DFT results

Crystal & System & Method & Remark & Height of the crossing point above the initial-state minimum in the configuration coordinate diagram, hole capture at q = +1 [eV] & Marcus-theory energy barrier to hole capture, initial charge +1 [eV] \\
\hline
monoclinic hafnium oxide & interstitial Ag atom, net spin 1 μB at charge +2 and 0 μB at charge +1 & HSE & one vibration describes it poorly; the host also self-traps holes; such barriers missed their lab check, and real ones can be far lower & 0.00 & 0.00 \\